Simulation summary

| Compound | Space group | Theory | Result |
|---|---|---|---|
| Pd6Ag2Cu3 | R-3m | PET-OMat-S (machine-learned potential) | elastic constant C44 43.05 GPa; Poisson's ratio (Hill average) 0.340 |
| ScInGaCrO6 | R3 | DFT-HSE06 | elastic constant C44 93.02 GPa; largest spin moment on one atom 2.612 μB; energy of mixing from ScIn2CrO6 and ScGa2CrO6 in the R3 structure 4.182 meV/atom; Poisson's ratio (Hill average) 0.306; longitudinal speed of sound in a polycrystal 7.570 km/s; transverse speed of sound in a polycrystal 4.001 km/s |
| Ag2CuMg | I-4m2 | PET-OMat-S (machine-learned potential) | elastic constant C44 40.54 GPa; Poisson's ratio (Hill average) 0.366 |
| GaAl3P3Bi | R3m | HISS | elastic constant C44 42.98 GPa; Poisson's ratio (Hill average) 0.253; longitudinal speed of sound in a polycrystal 5.895 km/s; transverse speed of sound in a polycrystal 3.392 km/s; elastic Debye temperature 396.5 K |